Calculated properties

At the DFT (LDA) level, rock-salt titanium carbide (-1.5% uniaxial deformation along [001]) (remark: without LO-TO splitting) shows an ω_max(Γ) of 596 1/cm.

According to DFT-HSE06, Zr2MoAu (P4/mmm) (remark: without LO-TO splitting) has an ω_max(Γ) of 236 1/cm.